{"compound": "W3Ni2CdBa6O18", "space_group": "P-3m1, no. 164", "method": "r2SCAN", "largest atomic magnetic moment [μB]": 1.68, "μ0M [T]": 0.00, "lowest energy among non-FM spin configurations, referenced to FM [meV per magnetic atom]": -10}
{"compound": "MgZnO2", "space_group": "I41/amd", "system": "interstitial Au", "method": "the study of a defect (r²SCAN, against HSE06's band edges)", "defect formation energy at mid-gap under the most favorable growth conditions [eV]": 7.42, "E_f(Au_i) at EF = E_VBM + Eg/2 with μ_Au at its elemental value [eV]": 7.42}
{"compound": "Sn2CaCs3Br9", "space_group": "Pnma, no. 62", "method": "r²SCAN+rVV10", "heat of formation [eV per atom]": -1.7}
{"compound": "AgRbTe", "space_group": "P-1, no. 2", "method": "r²SCAN+rVV10", "heat of formation [eV per atom]": -0.7}
{"compound": "Nb4KrF22", "space_group": "P-1", "method": "HSE06", "calculated electronic band gap [eV]": 5.5}
{"compound": "rock-salt ScSb", "space_group": "Fm-3m, no. 225", "measured": "cohesive energy 774 kJ/mol (heats of formation)", "method": "r2SCAN", "D_calc [g cm⁻³]": 5.44, "cohesive energy of the solid [eV per atom]": 4.41, "Fermi-level density of states [per eV per atom]": 0.144}
{"compound": "BiInTeO6", "space_group": "P-31c", "method": "HSE06", "calculated electronic band gap [eV]": 3.3}
{"compound": "VRb2Se3", "space_group": "C2/m, no. 12", "method": "r²SCAN+rVV10", "calculated min. direct gap [eV]": 0.82}